First-principles data

[PET-OMAD-S (machine-learned potential)] Ba3PbF8 (Pm-3m): compression modulus = 59 GPa